DFT results

With B3LYP, we obtain for Cu15Si8O24I (P1, No. 1) a calculated density of 4.21 g/cm3.